compound  symmetry  method  volume [Å³/atom]
Sc2Cu2Zn  P4/mbm  MACE-MPA-0 (machine-learned potential)  17.3
RbNa2ReO4  I-4  SCAN+rVV10  16.2
Cu3SbTe2Se2  No. 5  PET-OMAD-S (machine-learned potential)  24.6
MgSnPb3Se5  No. 8  SevenNet-l3i5 (machine-learned potential)  27.9
La2Pd4InAl  No. 164  DFT (r2SCAN)  21.5
CaRu4Ge6  No. 121  DFT (PBEsol)  17.2
Ta2CrS6  No. 12  rVV10  20.1
Co6NiAgCu4  No. 8  MACE-MPA-0 (machine-learned potential)  11.9
CsRbAu2O2  No. 71  hybrid DFT (HSE06)  26.2
CrPd3Pt  Cm  PET-OMat-S (machine-learned potential)  14.9
In6Ga4As5P3Sb2  No. 8  DFT (r2SCAN)  26.6
Y2Se2Te  No. 71  MS0  32.6
Cs2K2ZnBiSb  No. 160  TPSSh  49.3
Cu2SnS2Se  No. 36  DFT (PBEsol)  20.5
AgSnSiGeTe4  P2/m  DFT (r2SCAN)  26.6
Cr2Pt6B  No. 225  DFT (PBEsol)  14.2
BaSr2Pb2Nb4O15  No. 156  hybrid DFT (HSE06)  13.6
Tl2TeCl2Br4  No. 12  DFT (r2SCAN)  32.4
Hf2SnN4  Cmcm  hybrid DFT (HSE06)  12.0
Sc2GaAlAs4  No. 38  DFT (r2SCAN)  25.7
NiCu3Ru5  No. 44  DFT (PBEsol)  12.5
TiRh2Fe  C2/m  DFT (PBEsol)  13.2
Ba3NiRu2Ir3Sb6  No. 22  DFT (r2SCAN)  24.9
TiCoNiZn  No. 119  PET-OMat-S (machine-learned potential)  12.4